Calculated properties

With PBEsol, we obtain for F diffusion in bulk Ru (remark: the same calculation in r2SCAN missed its lab check) a migration barrier of the interstitial F of 0.45 eV.

Calculations on interphase-boundary diffusion of F along coincidence-matched W(110)/N-terminated TiN(111) (lattices matched 14:13 by surface cells, in-plane rotation 0.8°, TiN lattice strained to fit by 0.8% and -2.2%) with PBEsol (remark: the same calculation in r2SCAN missed its lab check; an idealized interface; metastable, as the host can rebuild around the defect) yield a migration barrier of the interstitial F (along [-111]) of 1.81 eV and a migration barrier of the interstitial F (along [1-12]) of 1.81 eV.